{"compound": "α-Al2O3", "space_group": "R-3c", "system": "F on O's site next to Y on Al's site, charge -1, atom: Al with 1 F at 1.72 Å and 5 O at 1.85 to 1.97 Å, 1.7 Å from the defect", "method": "HSE06 ΔSCF on r2SCAN geometries", "remark": "such values missed their lab check, which had only other elements", "Al 2p core-level shift (CLS) referenced to the ideal bulk crystal [eV]": -0.35}
{"compound": "structurally amorphous Rh35Ta65", "system": "liquid-quenched, without atomic vibrations", "method": "LDA + Kubo-Greenwood on PBEsol geometries", "remark": "the same calculation in r2SCAN missed its lab check on glasses; a learned potential made the glass", "residual resistivity ρ0 [uOhm cm]": 130}
{"compound": "bare (111) face of Cu2O", "system": "C atom (bonded to 3 H and Si; one of 2 alike) of intact adsorbed SiMe2(NMe2)2, surface coverage 0.81 nm⁻²", "method": "PBEsol ΔSCF on r2SCAN+rVV10 geometries", "remark": "not checked against measurements; another termination may be more stable; the surface is metastable, as it has a lower form", "C 1s binding energy shift relative to C bonded to 3 H and one Si in gas-phase SiMe2(NMe2)2 [eV]": 0.09}
{"compound": "indium gallium oxide (amorphous, 1 In per 2 Ga)", "system": "O atom (of a hydroxyl; neighbours In at 2.18 Å (which has 5 O), In at 2.21 Å (5 O); H at 0.970 Å; 0.97 Å from the defect) at interstitial H (charge -1; as a hydroxyl; nearest metals Ga at 2.3 Å, In at 2.5 Å, In at 2.5 Å, In at 2.8 Å and Ga at 3.1 Å)", "method": "LAK ΔSCF on r2SCAN geometries", "remark": "a learned potential made the glass; metals trap two of the electrons, and in HSE06 such forms are almost never as stable as charge +1; includes a lasting rearrangement of the glass; without the cell's charged background, about 0.2 eV higher per unit of positive charge", "O 1s binding energy relative to the average for oxygen in the defect-free film [eV]": 0.48}
{"compound": "clean Au(111) surface after uptake of 1.1 F atoms/nm²", "system": "removal of one surface atom as AuF(g), 0.87 nm^2 surface supercell", "method": "r2SCAN+rVV10", "remark": "not checked against measurements; an upper bound", "energy cost of removal at the easiest site found, with any ligands abstracted from the surface [eV]": 4.34}
{"compound": "intermediate in the gas-phase exchange of ligands between Rh(CH3)2Cl and Al(CH3)3 to give Rh(CH3)3 and Al(CH3)2Cl", "system": "singlet state, old and new bonds both present", "method": "r2SCAN-D4//ωB97X-D3(BJ)", "remark": "not checked against measurements", "relative enthalpy at 298 K (vs. separated reactants) [kJ/mol]": -190.9}
{"compound": "α-quartz SiO2(0001) (9.7 geminal silanols per nm²) with 9.7 OH per nm² replaced by Cl", "system": "one impact of a neutral 50 eV Ar atom, impinging along the normal, aimed 0.1 Å from the highest Si, with the line 1.31 Å from an Cl atom 1.5 Å over the top and 0.10 Å from an Si atom in the top level, surface at 0 K", "method": "r2SCAN molecular dynamics", "remark": "one trajectory, not a mean", "max. recoil KE of any Cl slab atom [eV]": 12.00}
{"compound": "wurtzite GaN with 8.33% Mg and 8.33% Hf on the cation sublattice", "system": "(0001) film under +2% biaxial strain, one quasirandom Ga40Mg4Hf4N48 supercell, lowest of the unconstrained polarization-reversal paths found, 48 f.u. reversed", "method": "HSE06 on r2SCAN+rVV10 geometries", "remark": "not checked against measurements", "activation barrier for ferroelectric switching [meV per formula unit]": 87.3}
{"compound": "model 2 of the a-SiO2/a-InGaZnO4 interface with a nearby O vacancy and added F", "system": "distance from interface 2 into the amorphous InGaZnO4: 2.1 Å", "method": "DFT-HSE06", "remark": "one site in one model; a lower structure may be missing; not checked against measurements", "binding energy of F relative to interstitial F at 7.0 Å into the amorphous InGaZnO4, positive for bound, EF at the a-InGaZnO4 VBM [eV]": 1.10}
{"compound": "Ba-doped rock-salt SrO (2 Ba replacing Sr in 16 formula units)", "system": "one quasi-random cell, stress-free, space group Fmmm, pseudocubic axes a ≤ b ≤ c", "method": "r2SCAN+rVV10", "remark": "not checked against measurements", "unit cell parameter a [Å]": 5.193, "b lattice parameter [Å]": 5.193, "unit-cell dimension c [Å]": 5.193, "V per formula unit [Å³]": 35.01, "maximum deviation of the cell angles from 90° [degrees]": 0.1}
{"compound": "palladium silicide", "space_group": "P-62m", "system": "sodium replacing palladium (NaPd), most favorable crystallographically distinct site, rich conditions limited only by the pure elements or spontaneous vacancies, no other intermetallics or compounds included", "method": "PBEsol on r2SCAN geometries", "remark": "not checked against measurements", "Na impurity formation energy in the Pd-rich limit, referenced to bulk Na [eV]": 1.12, "Na impurity formation energy in the Si-rich limit, referenced to bulk Na [eV]": -0.03}
{"compound": "amorphous Ga-Zn oxide (Ga:Zn = 1:2)", "system": "Zn atom (bonded to 3 O; 2.41 Å from the defect) at an O vacancy (charge +2; the missing O was bonded to 4 Zn; nearest metals Zn at 1.9 Å, Zn at 2.1 Å, Zn at 2.4 Å, Zn at 3.0 Å and Zn at 3.3 Å)", "method": "LAK on r2SCAN geometries", "remark": "such values missed their lab check; a learned potential made the glass; the sign means little, as η is near 1", "⁶⁷Zn quadrupolar coupling constant C_Q [MHz]": 46.1}
{"compound": "a C dangling bond (backed by three Si) near the interface of SiO2 on the polar faces of 4H-SiC (model 4)", "system": "0.7 Å into the 4H-SiC from interface 2, the C face, (000-1), of 4H-SiC against SiO2, total charge 0, reaction: C• + H2 → C-H + H", "method": "DFT-HSE06", "remark": "one path at one site in one model; this method missed its lab check", "barrier for the forward reaction [eV]": 0.40, "reverse barrier [eV]": 0.34, "reaction energy [eV]": 0.06}
{"compound": "tungsten-doped α-Ga2O3 (R-3c), 3.12% Ga-site substitution, 1.3×10²¹ cm⁻³", "system": "dopants neutral and periodically arranged, cell fixed at undoped r2SCAN, Wyckoff site symmetry 3, no SOC", "method": "DFT-r2SCAN", "remark": "not checked against measurements", "mean energy of the minority-spin W d level in the conduction band above the valence band edge [eV]": 6.11, "minority-spin W d resonant band minimum in the conduction band relative to the VBM [eV]": 6.03, "top of the minority-spin-channel W d band inside the conduction band, referenced to the VBM [eV]": 6.21, "electron filling of the minority-spin tungsten d level within the conduction band [%]": 0.0, "W site projection of the spin-minority W d-derived conduction-band state [%]": 68}
{"compound": "clean monoclinic HfO2(-111) surface", "system": "ligand transfer O* + WOF4 → O-WOF3* + F*, which hands F to a top Hf atom (originally bonded to 6 O), 1.31 nm^2 surface supercell", "method": "r2SCAN+rVV10", "remark": "the saddle covers only part of the step; the saddle may be that of another motion", "F-Hf separation at the saddle point (bond formed in the reaction) [Å]": 1.93, "W-O separation at the saddle point (bond formed in the reaction) [Å]": 1.78, "W-F separation at the saddle point (bond broken in the reaction) [Å]": 3.54, "lower bound on the imaginary frequency of the transition state [cm⁻¹]": 38}
{"compound": "4H-silicon carbide", "system": "nickel replacing carbon (NiC), 4H structure, nickel shifted off the quasicubic carbon site to an interstitial-like position next to the vacancy, charge state +2", "method": "PBEsol (partly with r2SCAN force constants) + T-matrix", "remark": "not checked against measurements; the defect's scattering is probably a little low; a charged defect's resonance can depend on the cell's size; from a small supercell, whose images affect the defect strongly", "frequency of the lowest phonon-scattering resonance, sharp or broad, determined from scattering phase shifts [THz]": 3.2}
{"compound": "slab of GaN with Si3N4-covered polar faces", "system": "N atom (bonded to 4 Si at 1.77 to 1.96 Å; 3.4 Å from the defect's centre; 3.6 Å into the amorphous Si3N4 from the interface at the Ga face (0001) of GaN) at an N vacancy (charge +3; 5.3 Å into the amorphous Si3N4 from the interface at the N face (000-1) of GaN) in a stack", "method": "r2SCAN ΔSCF on HSE06 geometries", "remark": "atoms' shifts narrowly missed their lab check; one small model of the interface; includes a wider rearrangement of the stack", "N 1s chemical shift relative to the same atom in the absence of the defect [eV]": 2.37}
{"compound": "WO3 in non-crystalline form", "system": "one He atom, closest guest–host pair He···O at 3.64 Å, in one cell's bottleneck centred 3.65 Å from the nearest atom of the glass without the guest", "method": "r2SCAN on r2SCAN+rVV10 geometries", "remark": "not checked against measurements; a learned potential made the glass; its cells are open ones, with large voids; counted from a lower form of the glass; the top is approximate, as no saddle converged", "percolation barrier for diffusion through the glass, measured from the deepest site [eV]": 0.00}
{"compound": "C_O point defect close to the interface of amorphous HfO2 on amorphous In3GaZn2O8", "system": "distance from interface 1 into the amorphous In3GaZn2O8: 2.5 Å", "method": "HISS", "remark": "one site in one model; one charge is only metastable; the glass itself may hold the carrier; includes a wider rearrangement of the stack; the same calculation in HSE06 missed its lab check", "ε(+1/0) − E_VBM, a-In3GaZn2O8 [eV]": 3.76, "ε(0/-1) − E_VBM, a-In3GaZn2O8 [eV]": 3.20}
{"compound": "HBr on Al-terminated D0₂₃-ZrAl3(110)", "method": "optB88-vdW//rev-vdW-DF2", "remark": "the same calculation in rev-vdW-DF2 missed its lab check on binding energies", "Gibbs adsorption energy within the harmonic approximation at 200 °C and 10 Pa [eV]": 0.66, "Gibbs adsorption energy within the harmonic approximation at 300 °C and 10 Pa [eV]": 0.87, "Gibbs adsorption energy within the harmonic approximation at 400 °C and 10 Pa [eV]": 1.07}
{"compound": "Ge(100)-(2×1) with 0.5 ML OH and 0.5 ML H (one of each on every dimer, OH all on one side of the row)", "system": "band of the bend of GeH bonded to three Ge (6 modes per cell) at the reacting site before the step O-H* + HfCl4 → O-HfCl3* + HCl, supercell cross-section 1.3 nm²", "method": "DFT-PBEsol", "remark": "not checked against measurements", "IR intensity per cell with the field normal to the surface [km/mol]": 2.0}
{"compound": "acetylacetone (enol) adsorbed on AlN(0001), with OH on three in four of the top Al atoms and H2O on the rest", "system": "non-dissociative adsorption, θ = 1.00 nm⁻²", "method": "RPBE-D3//r2SCAN+rVV10", "remark": "not checked against measurements; the slab has an unscreened polarization field; the surface is metastable, as it has a lower form", "adsorption energy E_ads (negative = exothermic) [eV]": -0.55}
{"compound": "TiSi2", "space_group": "Cmcm", "system": "free-standing 4.28 nm thick (010) film, 31 atomic layers, both faces Si-terminated and cut 1.99 Å above the next Ti layer, 300 K, current along [100], by projection on atomic spheres", "method": "DFT-r2SCAN", "relative contribution of atomic layer 25 from the top (titanium) to the ballistic conductance [%]": 6.3, "relative contribution of atomic layer 26 from the top (silicon) to the ballistic conductance [%]": 1.2, "relative contribution of atomic layer 27 from the top (titanium) to the ballistic conductance [%]": 6.3, "relative contribution of atomic layer 28 from the top (silicon) to the ballistic conductance [%]": 0.5, "relative contribution of atomic layer 29 from the top (silicon) to the ballistic conductance [%]": 0.8, "relative contribution of atomic layer 30 from the top (titanium) to the ballistic conductance [%]": 8.5}
{"compound": "interstitially incorporated H close to where an amorphous Al2O3 film meets bixbyite-phase In2O3(001)", "system": "site 2.3 Å deep in the bixbyite In2O3 from interface 1, bound to 1 O (charge +1) or to 2 In (charge -1)", "method": "TASK", "remark": "one site in one model; shallow levels aren't counted", "energetically favoured charge state throughout the energy gap of In2O3 in the bixbyite structure [e]": 1}